DFT results

Q: What does HISS give for K2PbBiSb [Ima2]?
A: The mean atomic volume is 43 A^3/atom.